At the r²SCAN level, Al on Zr's site next to Mg on Hf's site in HfZrO4 in Pc (an ordered alloy) (remark: the host may rearrange around Al_Zr–Mg_Hf(-1); Al_Zr–Mg_Hf can rearrange into a lower defect) shows a (3-/1-) thermodynamic transition level above the valence band edge of 0.70 eV. According to HSE, Ti vacancy in Ba2TiSnO6 in Fm-3m has a (0/1+) thermodynamic transition level above the valence band edge of 1.17 eV, a donor ionization energy (0/1+) of 3.31 eV, a (4-/0) thermodynamic transition level above the valence band edge of 1.47 eV and a (4-/0) thermodynamic transition level below the conduction band edge of 3.01 eV. At the HSE level, a Te_{Zn} center in ordered ZnTe₀.₂Se₀.₈ in #119 (at (0, 0, 0.19) on a 4e lattice site) (remark: further charges may be stable) shows a (1+/2+) thermodynamic transition level above the valence band edge of 0.37 eV, a (1+/2+) thermodynamic transition level below the conduction band edge of 1.70 eV, a (0/1+) thermodynamic transition level above the valence band edge of 0.63 eV, a donor ionization energy (0/1+) of 1.44 eV, a (2-/0) thermodynamic transition level above the valence band edge of 1.88 eV and a (2-/0) thermodynamic transition level below the conduction band edge of 0.18 eV. At the HSE level, Si on Al's site in InAlN2 in Pna21 shows a (0/1+) thermodynamic transition level above the valence band edge of 2.75 eV and a donor ionization energy (0/1+) of 0.03 eV. At the DD-RSH-CAM level, a V_{S} center in YCuTeS in #14 (remark: further charges may be stable) shows a (0/2+) thermodynamic transition level above the valence band edge of 0.60 eV and a (0/2+) thermodynamic transition level below the conduction band edge of 0.57 eV. According to r2SCAN with HSE06 band edges, an In_{S} center in YIn₃S₆ in #11 (at (0.1, 0.25, 0.45) on a 2e lattice site) (remark: further charges may be stable; From another starting structure this defect rearranged the whole cell, so a lower form exists, its energies are upper limits, and its levels may be wrong) has a (2+/3+) thermodynamic transition level above the valence band edge of 1.46 eV, a (2+/3+) thermodynamic transition level below the conduction band edge of 0.51 eV, a (1+/2+) thermodynamic transition level above the valence band edge of 1.46 eV, a (1+/2+) thermodynamic transition level below the conduction band edge of 0.51 eV, a (0/1+) thermodynamic transition level above the valence band edge of 1.60 eV and a donor ionization energy (0/1+) of 0.37 eV. According to HSE, a nearest-neighbor As_{Si}–Hf_{Si} pair in alpha-quartz silica in #154 (remark: As_Si–Hf_Si(-1) has rearranged away from the named sites; the host may rearrange around As_Si–Hf_Si(-1)) has a (1-/1+) thermodynamic transition level above the valence band edge of 3.91 eV and a (1-/1+) thermodynamic transition level below the conduction band edge of 3.87 eV. According to r2SCAN with HSE06 band edges, a V_{La} center in high-temperature La₂WO₆ (position 2a, x/a = 0, y/b = 0.04, z/c = 0) (remark: further charges may be stable) has an acceptor ionization energy (1-/0) of 1.57 eV, a (1-/0) thermodynamic transition level below the conduction band edge of 2.77 eV, a (3-/1-) thermodynamic transition level above the valence band edge of 1.61 eV and a (3-/1-) thermodynamic transition level below the conduction band edge of 2.73 eV. According to r2SCAN with HSE06 band edges, interstitial H in Sr2GaSbO6 in I4/m has a (0/1+) thermodynamic transition level above the valence band edge of 3.22 eV and a donor ionization energy (0/1+) of 0.01 eV. At the r2SCAN with HSE06 band edges level, a B_{Si} center in Si₂(CN₂)N₂ in #41 (remark: further charges may be stable) shows an acceptor ionization energy (1-/0) of 1.77 eV and a (1-/0) thermodynamic transition level below the conduction band edge of 4.00 eV. According to HSE, a Siᵢ center in wurtzite silicon carbide has a (3+/4+) thermodynamic transition level above the valence band edge of 0.07 eV, a (3+/4+) thermodynamic transition level below the conduction band edge of 3.10 eV, a (2+/3+) thermodynamic transition level above the valence band edge of 0.89 eV, a (2+/3+) thermodynamic transition level below the conduction band edge of 2.27 eV, a (0/2+) thermodynamic transition level above the valence band edge of 2.39 eV and a (0/2+) thermodynamic transition level below the conduction band edge of 0.77 eV. At the DD-RSH-CAM level, an Al_{Hf} center in 1T-hafnium disulfide in #164 (remark: further charges may be stable) shows a (1-/1+) thermodynamic transition level above the valence band edge of 0.38 eV and a (1-/1+) thermodynamic transition level below the conduction band edge of 1.70 eV. According to r2SCAN with HSE06 band edges, a Ga_{Zn} center in stannite CuZn₂GaSe₄ in #121 has a (0/1+) thermodynamic transition level above the valence band edge of 1.78 eV and a donor ionization energy (0/1+) of 0.02 eV. At the HSE level, a Baᵢ center in Ba₂Zr₇O₁₆ in #148 (remark: further charges may be stable) shows a (1+/2+) thermodynamic transition level above the valence band edge of 4.27 eV and a (1+/2+) thermodynamic transition level below the conduction band edge of 1.16 eV. According to DD-RSH-CAM, a V_{Se} center in Li₂SnSe₃ in #9 (position 4a, x/a = 0.12, y/b = 0.1, z/c = 0.37) (remark: further charges may be stable) has a (1+/2+) thermodynamic transition level above the valence band edge of 0.73 eV, a (1+/2+) thermodynamic transition level below the conduction band edge of 2.15 eV, a (0/1+) thermodynamic transition level above the valence band edge of 0.98 eV and a donor ionization energy (0/1+) of 1.90 eV. According to HSE, a nearest-neighbor V_{Mo}–V_{S} pair in 2H-molybdenum disulfide in #194 (remark: a lower state of v_Mo–v_S(-1) may be missing) has an acceptor ionization energy (1-/0) of 0.20 eV, a (1-/0) thermodynamic transition level below the conduction band edge of 1.23 eV, a (2-/1-) thermodynamic transition level above the valence band edge of 0.87 eV and a (2-/1-) thermodynamic transition level below the conduction band edge of 0.56 eV. At the HSE level, an Al_{Sn} center in Ca₅Sn₂As₆ in #55 shows an acceptor ionization energy (1-/0) of 0.01 eV and a (1-/0) thermodynamic transition level below the conduction band edge of 0.79 eV. According to HSE, a V_{Y} center in Y₃CuGeS₇ in #173 has a (2+/3+) thermodynamic transition level above the valence band edge of 0.10 eV, a (2+/3+) thermodynamic transition level below the conduction band edge of 2.76 eV, a (1+/2+) thermodynamic transition level above the valence band edge of 0.17 eV, a (1+/2+) thermodynamic transition level below the conduction band edge of 2.69 eV, a (2-/1+) thermodynamic transition level above the valence band edge of 0.73 eV and a (2-/1+) thermodynamic transition level below the conduction band edge of 2.13 eV. At the HSE level, a V_{As} center in Zn₂Sn₂AsP₃ in #5 shows a (0/1+) thermodynamic transition level above the valence band edge of 0.61 eV, a donor ionization energy (0/1+) of 0.78 eV, an acceptor ionization energy (1-/0) of 0.88 eV and a (1-/0) thermodynamic transition level below the conduction band edge of 0.51 eV. According to HSE, Si on Ga's site in GaAl7N8 in Cm has a (0/1+) thermodynamic transition level above the valence band edge of 5.17 eV and a donor ionization energy (0/1+) of 0.06 eV. According to r²SCAN, a nearest-neighbor Si_{Hf}–Ti_{Hf} pair in monoclinic hafnium oxide in #14 (remark: the host may rearrange around Si_Hf–Ti_Hf(+2)) has a (1+/2+) thermodynamic transition level above the valence band edge of -0.27 eV. At the r2SCAN with HSE06 band edges level, Cl on F's site in K2GeF6 in P-3m1 (remark: further charges may be stable) shows a (1+/2+) thermodynamic transition level above the valence band edge of 1.08 eV, a (1+/2+) thermodynamic transition level below the conduction band edge of 7.66 eV, a (0/1+) thermodynamic transition level above the valence band edge of 1.86 eV and a donor ionization energy (0/1+) of 6.88 eV. At the r2SCAN with HSE06 band edges level, a N_{O} center in KScO₂ in #166 shows a (2+/3+) thermodynamic transition level above the valence band edge of 0.41 eV, a (2+/3+) thermodynamic transition level below the conduction band edge of 4.95 eV, a (1+/2+) thermodynamic transition level above the valence band edge of 1.02 eV, a (1+/2+) thermodynamic transition level below the conduction band edge of 4.35 eV, a (0/1+) thermodynamic transition level above the valence band edge of 1.31 eV and a donor ionization energy (0/1+) of 4.05 eV. According to DD-RSH-CAM, a V_{N} center in P₂N₆H₁₀S in #14 (remark: further charges may be stable) has a (1-/1+) thermodynamic transition level above the valence band edge of 3.87 eV and a (1-/1+) thermodynamic transition level below the conduction band edge of 3.44 eV. According to HSE, a V_{Zn} center in La₂MgZnTe₅ in #36 has a (2-/0) thermodynamic transition level above the valence band edge of 0.47 eV and a (2-/0) thermodynamic transition level below the conduction band edge of 0.90 eV. According to r2SCAN+rVV10 with HSE06 band edges, an Y_{Sr} center in SrLaAgSe₂S in #63 has a (0/1+) thermodynamic transition level above the valence band edge of 2.26 eV and a donor ionization energy (0/1+) of 0.05 eV. According to r²SCAN, C on O's site next to Zn on In's site in bixbyite In2O3 in Ia-3 (remark: C_O–Zn_In(+5) may not be converged) has a (3+/5+) thermodynamic transition level above the valence band edge of 1.02 eV. At the DD-RSH-CAM level, a Nb_{Hf} center in Ca₂Hf₇O₁₆ in #148 (position 3a, x/a = 0, y/b = 0, z/c = 0) shows a (0/1+) thermodynamic transition level above the valence band edge of 4.55 eV, a donor ionization energy (0/1+) of 2.56 eV, a (3-/2-) thermodynamic transition level above the valence band edge of 6.75 eV and a (3-/2-) thermodynamic transition level below the conduction band edge of 0.35 eV. At the r2SCAN with HSE06 band edges level, a Cl_{S} center in Cu₄Zr₇S₁₆ in #160 (Wyck. 9b, frac. coords. 0.17 0.83 0.02) shows a (0/1+) thermodynamic transition level above the valence band edge of 1.08 eV and a donor ionization energy (0/1+) of 0.01 eV. At the r2SCAN with HSE06 band edges level, a V_{Ba} center in Ba₂BN₂F in #62 (4c position, (x, y, z) = (0.18, 0.25, 0.51)) shows a (2-/1-) thermodynamic transition level above the valence band edge of 1.13 eV and a (2-/1-) thermodynamic transition level below the conduction band edge of 2.56 eV. At the HSE level, a V_{H} center in potassium germyl in #11 (remark: From another starting structure this defect rearranged the whole cell, so a lower form exists, its energies are upper limits, and its levels may be wrong) shows a (0/1+) thermodynamic transition level above the valence band edge of 0.93 eV, a donor ionization energy (0/1+) of 2.18 eV, an acceptor ionization energy (1-/0) of 2.25 eV and a (1-/0) thermodynamic transition level below the conduction band edge of 0.86 eV. According to r2SCAN with HSE06 band edges, a V_{O} center in YScO₂(O₂) in #8 (position 2a, x/a = 0.33, y/b = 0, z/c = 0.1) has an acceptor ionization energy (1-/0) of 2.56 eV, a (1-/0) thermodynamic transition level below the conduction band edge of 2.89 eV, a (2-/1-) thermodynamic transition level above the valence band edge of 2.56 eV and a (2-/1-) thermodynamic transition level below the conduction band edge of 2.89 eV.